Computed values

Task: estimate the DFT-HSE06 result for Sr2Bi3O6 (space group Amm2).
Answer: calculated band gap 1.81 eV

Task: estimate the r2SCAN+rVV10 result for Cs2Sn2O3 (space group No. 199).
Answer: calculated band gap 1.69 eV

Q: What does DFT-HSE06 give for Sr2Sc2O5 (space group C2/m)?
A: The calculated band gap is 5.26 eV.

Q: What does DFT-HSE06 give for La5Si3O13 (space group No. 176)?
A: The calculated band gap is 0.47 eV.

Q: What does r2SCAN+rVV10 give for Ti(CN2)2 (space group No. 60)?
A: The calculated band gap is 1.80 eV.

Q: What does DFT-HSE06 give for GdBi5MnGe5Te15 (space group Cm)?
A: The calculated band gap is 1.27 eV.

Task: estimate the DFT-r2SCAN result for CsGdOs4Si4 (space group No. 123).
Answer: calculated band gap 0.00 eV

Q: What does DD-r2SCANH with spin-orbit coupling give for Sr4SnSe2S3 (space group R-3m)?
A: The calculated band gap is 2.70 eV.

Task: estimate the DD-RSH-CAM with spin-orbit coupling result for zircon ThGeO4.
Answer: calculated band gap 7.34 eV

Task: estimate the DFT-HSE06 result for K3InAs2 (space group Ibam).
Answer: calculated band gap 1.29 eV

Task: estimate the DFT-HSE06 result for InGaSe3 (space group No. 159).
Answer: calculated band gap 1.21 eV

Task: estimate the DFT-r2SCAN result for Ag15Hg2Al15O32 (space group No. 166).
Answer: calculated band gap 1.21 eV

Task: estimate the DFT-r2SCAN result for Y2HfMo2Ge4 (space group No. 14).
Answer: calculated band gap 0.00 eV

Q: What does DFT-HSE06 give for Sc17SnSe18S18 (space group P-1)?
A: The calculated band gap is 0.70 eV.

Q: What does r2SCAN+U give for Y11AlW12O48 (space group No. 8)?
A: The calculated band gap is 1.94 eV.

Task: estimate the DFT-HSE06 result for YSiTe3 (space group No. 148).
Answer: calculated band gap 1.69 eV

Task: estimate the DFT-HSE06 result for TiB3O6 (space group No. 12).
Answer: calculated band gap 3.06 eV

Task: estimate the DFT-HSE06 result for GdGe39SbTe8Se31 (space group No. 1).
Answer: calculated band gap 1.25 eV

Task: estimate the DFT-r2SCAN result for Mo3B (space group No. 63).
Answer: calculated band gap 0.00 eV

Task: estimate the DFT-HSE06 result for Zn2InNbN4 (space group No. 6).
Answer: calculated band gap 1.83 eV

Task: estimate the DFT-r2SCAN result for Sc2ZrTlP2S2 (space group No. 194).
Answer: calculated band gap 0.00 eV

Task: estimate the r2SCAN+rVV10 result for YInO2 (space group No. 166).
Answer: calculated band gap 0.97 eV

Task: estimate the DFT-HSE06 result for CaGa2SiAs4 (space group I-42m).
Answer: calculated band gap 0.74 eV

Q: What does r2SCAN+rVV10 give for Ca3MgSe4 (space group No. 221)?
A: The calculated band gap is 1.82 eV.